Computed values

- LaMn2Si2 (space group I4/mmm, tetragonal), (101) facet, 11.3 Å thin film: DFT (PBE) vacuum work function 4.55 eV